Calculations on interstitial F in amorphous In-Ga-Zn oxide (In:Ga:Zn = 2:1:1) (charge -1, as a fluoride ion, with F bonded to In at 2.14 Å, Zn at 2.26 Å, Ga at 2.30 Å) with DFT (r2SCAN) (remark: a learned potential made the glass) yield a highest harmonic wavenumber of the defect's atoms, with the host held of 396 cm-1 and a Bader charge of that F of -0.81 e.